Computed values

Q: What does r²SCAN with spin–orbit coupling give for mobile holes (h⁺) in Cs4CdSb2Cl12 (R-3m, No. 166)?
A: The Seebeck coefficient at 600 K (doping 1e+18 per cm³) is 698 μV/K, the Seebeck coefficient at 600 K (doping 1e+19 per cm³) is 500 μV/K, the Seebeck coefficient at 600 K (doping 1e+20 per cm³) is 301 μV/K and the Seebeck coefficient at 600 K (doping 1e+21 per cm³) is 99 μV/K.

Task: estimate the HSE06 with spin–orbit coupling result for mobile holes (h⁺) in monocalcium aluminate (P63, No. 173).
Answer: Seebeck coefficient at 600 K (doping 1e+18 per cm³) 730 μV/K, Seebeck coefficient at 600 K (doping 1e+19 per cm³) 532 μV/K, Seebeck coefficient at 600 K (doping 1e+20 per cm³) 334 μV/K and Seebeck coefficient at 600 K (doping 1e+21 per cm³) 145 μV/K

Task: estimate the r²SCAN with spin–orbit coupling result for mobile holes (h⁺) in ordered In0.5Al0.5N (Pmc21, No. 26).
Answer: Seebeck coefficient at 600 K (doping 1e+18 per cm³) 665 μV/K, Seebeck coefficient at 600 K (doping 1e+19 per cm³) 467 μV/K, Seebeck coefficient at 600 K (doping 1e+20 per cm³) 274 μV/K and Seebeck coefficient at 600 K (doping 1e+21 per cm³) 120 μV/K

Task: estimate the r²SCAN with spin–orbit coupling result for mobile holes (h⁺) in antiperovskite Sr3SnO (Pm-3m, No. 221) (remark: The undoped crystal's own electrons and holes change the coefficient by 10 μV/K or more up to 10¹⁹ per cm³ at 300 K, up to 10¹⁹ at 600 K and up to 10²⁰ at 900 K, and the second set's often at heavier doping and lower temperature too. Those values hang on the gap, and on giving electrons and holes the same relaxation time. r2SCAN usually makes a gap too narrow. HSE06 gives these bands no gap).
Answer: Seebeck coefficient at 600 K (doping 1e+18 per cm³) 9 μV/K, Seebeck coefficient at 600 K (doping 1e+19 per cm³) 82 μV/K and Seebeck coefficient at 600 K (doping 1e+20 per cm³) 86 μV/K